DFT results

Crystal, Space group, Case, Method, Maximum local magnetic moment (r2SCAN+U+V) [μ_B]
MgMnO3, R-3, element: Mn, r2SCAN+U+V (U and V by linear response), 2.80